Computed values

a single W adatom on two layers of pseudomorphic Ag on W(110) by r²SCAN+rVV10 (remark: a lower site may have been missed; the adatom is metastable, as it's lower once it enters or rearranges the surface; the added element's arrangement is assumed) → closest Ag separation at the energetically most favourable adsorption site 2.77 Å, adsorption height at the most stable site, measured from the clean surface's topmost atom 2.03 Å, Bader charge in the most favourable adsorption site 0.27 e, abs(ms) of the adatom from Hirshfeld partitioning, lowest-energy adsorption site 4.10 Bohr magnetons